Simulation summary

- Sr6ScCr(BO3)6 (R-3): HSE06 sizes of the largest moments within atomic spheres (Cr) 2.46 μB
- KLiHg2F8 (P-1): HSE06 sizes of the largest moments within atomic spheres (Hg) 0.35 μB, sizes of the largest moments within atomic spheres (F) 0.17 μB